Simulation summary

Within DFT (r2SCAN), P substituting for Ge (site 4 of 6) in SnGe3 (space group P-6m2) (1 in 36) is found to have a lattice constant a of 4.177 Å, a cell length c of 27.34 Å, a mean distance between the dopant and its 4 nearest neighbours of 2.602 Å and a change in cell volume per atom of -0.119 %.
Within DFT (r2SCAN), a Se dopant on a S site (site 2 of 4) in trigonal Zn2HgS2Te (space group P3m1, trigonal) (6.25% Se) (remark: doubtful: a reported test of magnetic order or of stability may not show what is said of it) is found to have a lattice constant a of 4.073 Å, a cell length c of 20.33 Å, a mean distance between the dopant and its 4 nearest neighbours of 2.595 Å and a change in cell volume per atom of -0.606 %.
Within DFT (PBEsol), cubic FeMg6O8 (space group Fm-3m, cubic) is found to have a lattice constant a of 8.353 Å.
Hg substituting for Ga in Ba2InGaO5 (space group Ima2) (1 in 4) was studied in DFT (PBEsol), where its lattice constant a equals 15.85 Å, its unit-cell parameter b equals 6.080 Å, its cell length c equals 5.924 Å, its mean distance between the dopant and its 4 nearest neighbours equals 2.190 Å and its change in cell volume per atom equals 2.147 %.
Within hybrid DFT (HSE06), hexagonal strontium nickelate (space group P63mc, hexagonal) is found to have a lattice constant a of 5.399 Å, a cell length c of 4.775 Å, a crystal density of 5.352 g/cm3, a mean nearest-neighbour distance of 1.997 Å and a minimum nearest-neighbour distance of 1.840 Å.
cubic AlCuIrZr (space group F-43m, cubic) was studied in DFT (r2SCAN), where its lattice constant a equals 6.289 Å.
A Zr dopant on a Pt site in L12 AgPt3 (1 in 24) was studied in DFT (r2SCAN), where its lattice constant a equals 3.982 Å, its mean distance between the dopant and its 12 nearest neighbours equals 2.812 Å and its change in cell volume per atom equals 1.038 %.
A Nb dopant on a Mo site in tetragonal MoBi2O6 (space group P42/mnm, tetragonal) (1 in 4) was studied in DFT (r2SCAN), where its lattice constant a equals 5.047 Å, its cell length c equals 10.24 Å, its mean distance between the dopant and its 6 nearest neighbours equals 2.007 Å and its change in cell volume per atom equals 0.118 %.